Computed values

Compound & System & Method & Mean bond length ⟨d(Al–O)⟩ [angstrom] & Mean bond length ⟨d(Ni–O)⟩ [angstrom] & Shortest nonbonded H...H distance between molecules [angstrom] & Shortest nonbonded C...C distance between molecules [angstrom] & Shortest intermolecular d(C···H) [angstrom] \\
\hline
solid Al2Ni(acac)4(OiPr)4 & molecular crystal, space group Ccce, 2 formula units per primitive cell & rev-vdW-DF2 & 1.897 & 1.941 & 2.14 & 3.36 & 2.81 \\